Computed values

Te(001) slab (Pm$\bar{3}$m), d$_{slab}$ = 16.0 Å
functional: PBE
mean distance to the nearest neighbour: 3.126 Å
distance between the film's outermost nuclei: 12.56 Å
shortest distance between two atoms: 3.117 Å

NiAgIn3 (P3m1)
functional: MACE-MPA-0 (machine-learned potential)
shear modulus (Hill average): 24.00 GPa
Young's modulus (Hill average): 64.76 GPa
elastic constant C11: 100.4 GPa
elastic constant C12: 61.12 GPa
elastic constant C13: 50.92 GPa
elastic constant C33: 116.9 GPa

MgO$_{2}$Zn(010) slab (Cm), d$_{slab}$ = 5.0 Å
functional: rigid-ion Morse (force field)
surface energy: 1.28 J/m²

WSTe (R3m)
functional: LDA
computed band gap: 0.47 eV

Cr2O3 (R-3c), neutral Cu interstitial, 40-atom cell, Cr-rich
functional: r²SCAN+rVV10
remark: doubtful: it includes the strain energy of another functional's geometry
formation energy: 5.09 eV

BaCuP(11$\bar{2}$0) slab (P6$_{3}$/mmc), d$_{slab}$ = 6.3 Å
functional: PBE
mean distance to the nearest neighbour: 2.585 Å
distance between the film's outermost nuclei: 4.483 Å
shortest distance between two atoms: 2.272 Å

Ge$_{2}$PtZr (Pmma)
functional: LDA
formation energy: -0.64 eV per atom

GeSi11 (P-4m2)
functional: GFN1-xTB (tight binding)
bulk modulus: 83 GPa

MoN$_{2}$Ta(10$\bar{1}$0) slab (P$\bar{3}$m1), d$_{slab}$ = 7.5 Å
functional: PBEsol
surface energy: 2.35 J/m²

MnRh (Pm-3m)
functional: r²SCAN+rVV10
magnetic moment: 2.05 μB per atom

Mo$_{3}$S$_{8}$W (Pmm2), P substitutional on S (site 3 of 4), substitution level 1/16
functional: r²SCAN+D3(BJ)-ATM+SOC
remark: doubtful: it includes the strain energy of another functional's geometry
substitution energy: 1.93 eV

CoCuSi$_{2}$ (Pmc2$_{1}$)
functional: SevenNet-0 (machine-learned potential)
remark: doubtful: it relaxed to a cell whose proportions differ from the given one's by over 8%
shear modulus (Hill average): 44.11 GPa
Young's modulus (Hill average): 120.2 GPa

MnSi$_{4}$V (C2/m)
functional: PBEsol
formation energy: -0.52 eV per atom

Cd5S4Se (R3m)
functional: PBEsol
formation energy: -0.60 eV per atom

GePt$_{2}$Si (Pmn2$_{1}$)
functional: PET-OMAD-S (machine-learned potential)
volume: 15.5 Å³ per atom

rutile GeO$_{2}$(110) slab (P4$_{2}$/mnm), d$_{slab}$ = 9.4 Å
functional: PBEsol
electron affinity: 6.30 eV

α-BiLi(110) slab, d$_{slab}$ = 14.2 Å
functional: r²SCAN
remark: doubtful
surface energy: 0.41 J/m²

Al$_{2}$InP$_{3}$ (P3m1), Si substitutional on Al (site 2 of 2), substitution level 1/8
functional: PBEsol
remark: doubtful: the moment doesn't fit the electron count, so bands are partly filled on this k-mesh
computed widest gap near the Fermi level: 0.591 eV
computed gap between filled and empty levels: 0.000 eV

LaNaO$_{6}$Ti$_{2}$(100) slab (I$\bar{4}$2m), d$_{slab}$ = 8.2 Å
functional: PBE
ionization energy: 6.21 eV

Co2PtSi6 (P-3m1), (10-10) surface, 6.6 Å film
functional: PBEsol
surface energy: 1.86 J/m²

As$_{2}$BaCuRu(100) slab (I$\bar{4}$m2), d$_{slab}$ = 4.1 Å
functional: r²SCAN+rVV10
computed band gap: 0.00 eV

LaO$_{8}$ScTa$_{2}$ (Cm)
functional: MACE-MPA-0 (machine-learned potential)
remark: doubtful: the cell and its end members may not have kept one structure
energy of mixing from LaTaO4 and ScTaO4 in the Cmc21 structure: 10.17 meV/atom

AuCu$_{2}$PdSn$_{2}$(100) slab (I4mm), d$_{slab}$ = 8.0 Å
functional: PET-OMAD-S (machine-learned potential)
surface energy: 1.04 J/m²

ordered In$_{0.5}$Al$_{0.25}$Ga$_{0.25}$Se$_{0.5}$Te$_{0.5}$ (Pm)
functional: PET-OMat-S+D3(BJ) (machine-learned potential)
volume: 29.6 Å³ per atom